tetragonal ytterbium iron germanide (YbFe₂Ge₂) [I4/mmm], spin-polarized, FM by PBEsol -> magnetic moment per atom 0.45 Bohr magnetons per atom